Simulation summary

PET-MAD-S 1.6 (machine-learned potential) predicts that CdHg5S2Se4 [P1] (-1% biaxial strain in the (001) plane) has an energy relative to the unstrained cell of 1.099 meV/atom and a mean in-plane stress, positive in tension of -0.660 GPa.
PET-OMAD-S (machine-learned potential) predicts that orthorhombic BiPtTe [Pmn2$_{1}$] (uniaxial strain ε = +0.8% along [001]) has an energy relative to the unstrained cell of 0.312 meV/atom and a uniaxial stress, positive in tension of 0.525 GPa.
Stillinger-Weber (force field) gives rhombohedral SeZn [R3m] ((0001) biaxial strain, ε = -1%) an energy relative to the unstrained cell of 1.555 meV/atom and a mean in-plane stress, positive in tension of -1.099 GPa.
DFT (PBEsol) predicts that AgLi2LaP2 [P-3m1] (-1.5% uniaxial strain along [0001]) has an energy relative to the unstrained cell of 1.533 meV/atom and a uniaxial stress, positive in tension of -1.885 GPa.
r2SCAN+rVV10 gives orthorhombic Br$_{3}$NaSn [Cmc2$_{1}$] ((010) biaxial strain, ε = +1%) an energy relative to the unstrained cell of 0.516 meV/atom and a mean in-plane stress, positive in tension of 0.259 GPa.
r2SCAN meta-GGA gives tetragonal Ga$_{2}$Te$_{5}$ [I4/m] (uniaxial strain ε = -2.4% along [001]) an energy relative to the unstrained cell of 3.572 meV/atom and a uniaxial stress, positive in tension of -1.439 GPa.
optB88-vdW gives cassiterite (O$_{2}$Sn) (uniaxial strain ε = +1.2% along [100]) an energy relative to the unstrained cell of 0.622 meV/atom and a uniaxial stress, positive in tension of 1.286 GPa.
DFT (PBEsol) gives rhombohedral F$_{6}$NiSr [R$\bar{3}$m] ((11$\bar{2}$0) biaxial strain, ε = -1.5%) an energy relative to the unstrained cell of 1.987 meV/atom and a mean in-plane stress, positive in tension of -1.839 GPa.
r2SCAN meta-GGA gives α-O$_{5}$V$_{2}$ ((100) biaxial strain, ε = +1.5%) an energy relative to the unstrained cell of 1.923 meV/atom and a mean in-plane stress, positive in tension of 1.536 GPa.
r2SCAN meta-GGA predicts that InGa5Sb6 [R3] (+2% biaxial strain in the (0001) plane, other dimensions held) has an energy relative to the unstrained cell of 9.165 meV/atom and a mean in-plane stress, positive in tension of 2.305 GPa.
PET-OMat-S (machine-learned potential) gives monoclinic NbP$_{2}$ [C2/m] ((001) biaxial strain, ε = +1%) an energy relative to the unstrained cell of 2.467 meV/atom and a mean in-plane stress, positive in tension of 2.279 GPa.
PET-OMAD-S (machine-learned potential) gives ZrNbRe2 [P4/mmm] (+1.12% shear strain between [100] and [001]) an energy relative to the unstrained cell of 0.463 meV/atom and a shear stress of 0.818 GPa.
HSE12s gives L12 MnNi$_{3}$ (+1.6% biaxial strain in (001), no Poisson relaxation) (remark: doubtful) an energy relative to the unstrained cell of -53.73 meV/atom and a mean in-plane stress, positive in tension of -6.317 GPa.
PBEsol+D3 predicts that wurtzite AlSb ((0001) biaxial strain, ε = -0.75%) has an energy relative to the unstrained cell of 1.453 meV/atom and a mean in-plane stress, positive in tension of -0.950 GPa.
rVV10 predicts that HfZr2S2Se4 [P3m1] (+1.5% biaxial strain in the (0001) plane, other dimensions held) has an energy relative to the unstrained cell of 4.817 meV/atom and a mean in-plane stress, positive in tension of 1.999 GPa.
DFT-LDA gives tetragonal Hf$_{3}$O$_{8}$Zr [P$\bar{4}$m2] (-2.25% biaxial strain in (100), no Poisson relaxation) an energy relative to the unstrained cell of 17.90 meV/atom and a mean in-plane stress, positive in tension of -12.60 GPa.
r2SCAN+rVV10 gives L12 NiPt$_{3}$ (strained +4.5% in shear between [110] and [001]) (remark: doubtful: the cells may be in different spin or electronic states, so their differences needn't come from the stated change) an energy relative to the unstrained cell of 2.004 meV/atom.
PET-OMAD-S (machine-learned potential) gives hexagonal NaPRb$_{2}$ [P6$_{3}$/mmc] ((0001) biaxial strain, ε = +0.75%) an energy relative to the unstrained cell of 0.373 meV/atom and a mean in-plane stress, positive in tension of 0.238 GPa.
DFT (PBEsol) gives Ga2BP3 [P3m1] (-2.4% uniaxial strain along [0001]) an energy relative to the unstrained cell of 7.122 meV/atom and a uniaxial stress, positive in tension of -5.370 GPa.
SevenNet-0 (machine-learned potential) predicts that hexagonal delafossite CuO$_{2}$Sc (under uniaxial strain of -3% in the [1$\bar{1}$00] direction, other dimensions fixed) has an energy relative to the unstrained cell of 6.882 meV/atom and a uniaxial stress, positive in tension of -5.802 GPa.
PET-OMAD-S (machine-learned potential) gives tetragonal Al$_{3}$Cu$_{3}$NbTa [P4mm] ((001) biaxial strain, ε = -3%) an energy relative to the unstrained cell of 18.75 meV/atom and a mean in-plane stress, positive in tension of -7.098 GPa.
DFT (PBEsol) predicts that SrHgSi [P63/mmc] (+0.8% uniaxial strain along [0001]) has an energy relative to the unstrained cell of 0.275 meV/atom and a uniaxial stress, positive in tension of 0.468 GPa.
DFT (PBEsol) gives rhombohedral KS$_{2}$Y [R$\bar{3}$m] ((11$\bar{2}$0) biaxial strain, ε = -1%) an energy relative to the unstrained cell of 1.575 meV/atom and a mean in-plane stress, positive in tension of -1.024 GPa.
DFT-LDA predicts that wurtzite TeZn [P6$_{3}$mc] (uniaxial strain ε = +1.5% along [11$\bar{2}$0]) has an energy relative to the unstrained cell of 1.267 meV/atom and a uniaxial stress, positive in tension of 1.049 GPa.
DFT (PBEsol) gives tetragonal PdO [P42/mmc] (+3% uniaxial strain along [001]) an energy relative to the unstrained cell of 5.783 meV/atom and a uniaxial stress, positive in tension of 5.244 GPa.
PBEsol+D3(BJ) predicts that wurtzite InSb [P63mc] (+1.5% shear strain between [0001] and [1-100]) has an energy relative to the unstrained cell of 0.360 meV/atom and a shear stress of 0.234 GPa.
DFT-LDA gives rock-salt BaO (+1% biaxial strain in (001), no Poisson relaxation) an energy relative to the unstrained cell of 2.316 meV/atom and a mean in-plane stress, positive in tension of 1.930 GPa.
BEEF-vdW gives trigonal Mo$_{3}$S$_{3}$Se$_{2}$Te [P3m1] (uniaxial strain ε = +1.6% along [1$\bar{1}$00]) an energy relative to the unstrained cell of 2.438 meV/atom and a uniaxial stress, positive in tension of 2.327 GPa.
DFT (PBEsol) predicts that monoclinic AlO$_{3}$Sc [P2$_{1}$/m] ((100) biaxial strain, ε = -1.5%) has an energy relative to the unstrained cell of 4.075 meV/atom and a mean in-plane stress, positive in tension of -3.716 GPa.
r2SCAN meta-GGA predicts that tetragonal Hg$_{3}$SeTe$_{2}$ [I$\bar{4}$m2] (uniaxial strain ε = -2.25% along [100]) has an energy relative to the unstrained cell of 2.031 meV/atom and a uniaxial stress, positive in tension of -0.882 GPa.
r2SCAN meta-GGA predicts that cubic AcClS [F$\bar{4}$3m] ((111) biaxial strain, ε = +0.5%) has an energy relative to the unstrained cell of 0.333 meV/atom and a mean in-plane stress, positive in tension of 0.364 GPa.
PET-OMat-S (machine-learned potential) predicts that hexagonal InGaO3 [P63/mmc] (-2.25% uniaxial strain along [11-20], other dimensions held) has an energy relative to the unstrained cell of 5.022 meV/atom and a uniaxial stress, positive in tension of -6.105 GPa.